Calculated properties

Ga3PtY2 (space group Cm, monoclinic) | r2SCAN | plasma frequency 3.43 eV | rms Fermi velocity 4.82 ×10⁵ m/s | resistivity times mean free path 21.6 ×10⁻¹⁶ Ω m² | lowest plasma frequency 2.78 eV | highest plasma frequency 3.87 eV | resistivity times mean free path along best axis 17.2 ×10⁻¹⁶ Ω m²
AlGaZn2Ba (space group I-4m2, tetragonal) | r2SCAN | plasma frequency 5.47 eV | rms Fermi velocity 7.90 ×10⁵ m/s | resistivity times mean free path 13.5 ×10⁻¹⁶ Ω m² | lowest plasma frequency 4.27 eV | highest plasma frequency 5.98 eV | resistivity times mean free path along best axis 11.4 ×10⁻¹⁶ Ω m²
Zn3IrTi (space group P21/m, monoclinic) | r2SCAN | plasma frequency 3.67 eV | rms Fermi velocity 4.79 ×10⁵ m/s | resistivity times mean free path 18.7 ×10⁻¹⁶ Ω m² | lowest plasma frequency 3.52 eV | highest plasma frequency 3.81 eV | resistivity times mean free path along best axis 16.4 ×10⁻¹⁶ Ω m²
AlCo2ScY (space group Imm2, orthorhombic) | r2SCAN | plasma frequency 2.20 eV | rms Fermi velocity 2.03 ×10⁵ m/s | resistivity times mean free path 22.8 ×10⁻¹⁶ Ω m² | lowest plasma frequency 1.73 eV | highest plasma frequency 2.59 eV | resistivity times mean free path along best axis 18.0 ×10⁻¹⁶ Ω m²
titanium monotelluride (TiTe) (space group I41md, tetragonal) | r2SCAN | plasma frequency 0.81 eV | rms Fermi velocity 2.22 ×10⁵ m/s | resistivity times mean free path 183 ×10⁻¹⁶ Ω m² | lowest plasma frequency 0.58 eV | highest plasma frequency 0.91 eV | resistivity times mean free path along best axis 151 ×10⁻¹⁶ Ω m²
CuLaAsO (space group P4/nmm, tetragonal) | r2SCAN | plasma frequency 3.33 eV | rms Fermi velocity 4.56 ×10⁵ m/s | resistivity times mean free path 20.7 ×10⁻¹⁶ Ω m² | lowest plasma frequency 0.84 eV | highest plasma frequency 4.04 eV | resistivity times mean free path along best axis 14.2 ×10⁻¹⁶ Ω m²
V5As (space group Cmmm, orthorhombic) | r2SCAN | plasma frequency 3.32 eV | rms Fermi velocity 3.25 ×10⁵ m/s | resistivity times mean free path 15.2 ×10⁻¹⁶ Ω m² | lowest plasma frequency 3.09 eV | highest plasma frequency 3.69 eV | resistivity times mean free path along best axis 12.1 ×10⁻¹⁶ Ω m²
CoMoV2 (space group P4/mmm, tetragonal) | r2SCAN | plasma frequency 4.65 eV | rms Fermi velocity 4.06 ×10⁵ m/s | resistivity times mean free path 11.1 ×10⁻¹⁶ Ω m² | lowest plasma frequency 4.51 eV | highest plasma frequency 4.92 eV | resistivity times mean free path along best axis 9.92 ×10⁻¹⁶ Ω m²
Pt2Yb2Li (space group Immm, orthorhombic) | r2SCAN | plasma frequency 2.59 eV | rms Fermi velocity 1.57 ×10⁵ m/s | resistivity times mean free path 15.9 ×10⁻¹⁶ Ω m² | lowest plasma frequency 2.20 eV | highest plasma frequency 3.09 eV | resistivity times mean free path along best axis 12.0 ×10⁻¹⁶ Ω m²
Nb2RhIr3 (space group Cmmm) | r2SCAN | plasma frequency 4.05 eV | rms Fermi velocity 4.36 ×10⁵ m/s | resistivity times mean free path 14.6 ×10⁻¹⁶ Ω m² | lowest plasma frequency 3.07 eV | highest plasma frequency 4.96 eV | resistivity times mean free path along best axis 9.72 ×10⁻¹⁶ Ω m²
Pd4YLa (space group F-43m, cubic) | r2SCAN | plasma frequency 2.88 eV | rms Fermi velocity 4.79 ×10⁵ m/s | resistivity times mean free path 30.4 ×10⁻¹⁶ Ω m²
Zn2Ni3Ge (space group Cmmm, orthorhombic) | r2SCAN | plasma frequency 6.09 eV | rms Fermi velocity 5.91 ×10⁵ m/s | resistivity times mean free path 8.12 ×10⁻¹⁶ Ω m² | lowest plasma frequency 5.89 eV | highest plasma frequency 6.40 eV | resistivity times mean free path along best axis 7.52 ×10⁻¹⁶ Ω m²
Sn2MoNb4Si (space group I4/mcm, tetragonal) | r2SCAN | plasma frequency 2.90 eV | rms Fermi velocity 2.87 ×10⁵ m/s | resistivity times mean free path 18.8 ×10⁻¹⁶ Ω m² | lowest plasma frequency 2.60 eV | highest plasma frequency 3.42 eV | resistivity times mean free path along best axis 15.2 ×10⁻¹⁶ Ω m²
CrTi2Te6 (space group C2/m) | r2SCAN+rVV10 | plasma frequency 2.53 eV | rms Fermi velocity 5.34 ×10⁵ m/s | resistivity times mean free path 43.5 ×10⁻¹⁶ Ω m² | lowest plasma frequency 1.76 eV | highest plasma frequency 3.24 eV | resistivity times mean free path along best axis 26.3 ×10⁻¹⁶ Ω m²
Zn2RuMgY4 (space group R-3m, rhombohedral) | r2SCAN | plasma frequency 3.30 eV | rms Fermi velocity 4.10 ×10⁵ m/s | resistivity times mean free path 19.6 ×10⁻¹⁶ Ω m² | lowest plasma frequency 2.47 eV | highest plasma frequency 3.65 eV | resistivity times mean free path along best axis 16.0 ×10⁻¹⁶ Ω m²
MgAgAu2 (space group I-4m2) | r2SCAN | plasma frequency 8.14 eV | rms Fermi velocity 12.8 ×10⁵ m/s | resistivity times mean free path 9.58 ×10⁻¹⁶ Ω m² | lowest plasma frequency 7.67 eV | highest plasma frequency 9.01 eV | resistivity times mean free path along best axis 7.90 ×10⁻¹⁶ Ω m²
La7AsS5 (space group Cmcm, orthorhombic) | r2SCAN+rVV10 | plasma frequency 2.43 eV | rms Fermi velocity 3.45 ×10⁵ m/s | resistivity times mean free path 30.8 ×10⁻¹⁶ Ω m² | lowest plasma frequency 1.88 eV | highest plasma frequency 2.84 eV | resistivity times mean free path along best axis 25.1 ×10⁻¹⁶ Ω m²
Bi2Mg (space group Cmcm, orthorhombic) | r2SCAN+rVV10 | plasma frequency 7.19 eV | rms Fermi velocity 10.7 ×10⁵ m/s | resistivity times mean free path 11.3 ×10⁻¹⁶ Ω m² | lowest plasma frequency 5.14 eV | highest plasma frequency 8.37 eV | resistivity times mean free path along best axis 8.97 ×10⁻¹⁶ Ω m²
Ag2ICl2 (space group Immm, orthorhombic) | r2SCAN+rVV10 | plasma frequency 2.68 eV | rms Fermi velocity 4.32 ×10⁵ m/s | resistivity times mean free path 31.6 ×10⁻¹⁶ Ω m² | lowest plasma frequency 0.73 eV | highest plasma frequency 4.51 eV | resistivity times mean free path along best axis 11.4 ×10⁻¹⁶ Ω m²
AlAc4Te3 (space group Pm-3m, cubic) | r2SCAN+rVV10 | plasma frequency 2.78 eV | rms Fermi velocity 6.53 ×10⁵ m/s | resistivity times mean free path 43.0 ×10⁻¹⁶ Ω m²
Zr11Co4Zn9 (space group Cmmm) | r2SCAN | plasma frequency 2.05 eV | rms Fermi velocity 2.30 ×10⁵ m/s | resistivity times mean free path 30.4 ×10⁻¹⁶ Ω m² | lowest plasma frequency 1.30 eV | highest plasma frequency 2.89 eV | resistivity times mean free path along best axis 17.3 ×10⁻¹⁶ Ω m²
Sr6MgZn5 (space group Cmmm) | r2SCAN | plasma frequency 3.99 eV | rms Fermi velocity 5.06 ×10⁵ m/s | resistivity times mean free path 17.6 ×10⁻¹⁶ Ω m² | lowest plasma frequency 3.93 eV | highest plasma frequency 4.07 eV | resistivity times mean free path along best axis 17.2 ×10⁻¹⁶ Ω m²
In2Au2Y3 (space group Cmmm, orthorhombic) | r2SCAN | plasma frequency 3.47 eV | rms Fermi velocity 4.54 ×10⁵ m/s | resistivity times mean free path 20.7 ×10⁻¹⁶ Ω m² | lowest plasma frequency 2.34 eV | highest plasma frequency 3.94 eV | resistivity times mean free path along best axis 16.4 ×10⁻¹⁶ Ω m²
Cu2Au5Al (space group Pbam) | r2SCAN | plasma frequency 6.84 eV | rms Fermi velocity 10.1 ×10⁵ m/s | resistivity times mean free path 11.1 ×10⁻¹⁶ Ω m² | lowest plasma frequency 6.70 eV | highest plasma frequency 7.12 eV | resistivity times mean free path along best axis 10.5 ×10⁻¹⁶ Ω m²